1. Y2AgIn3 (Fmmm, orthorhombic): r²SCAN Y 4d projected DOS at the Fermi level (states/eV per Y atom) 0.94, Ag 4d projected DOS at the Fermi level (states/eV per Ag atom) 0.077, In 5s projected DOS at the Fermi level (states/eV per In atom) 0.016, In 5p projected DOS at the Fermi level (states/eV per In atom) 0.30